Calculated properties

- LiNiVO4 (lithium nickel vanadate) (Imma), temperature: 300: Boltzmann equation in PET-OMat, on a structure that the potential relaxed and DFT didn't (remark: without scattering by spins) MLIP-BTE κ_l ∥ b at 300 K 4.69 W m-1 K-1, lattice thermal conductivity along [001] at 300 K obtained by solving the BTE with MLIP force constants 6.07 W m-1 K-1
- Cu6Mn9O20 (P-1): r2SCAN+U formation energy per atom -1.6 eV atom⁻¹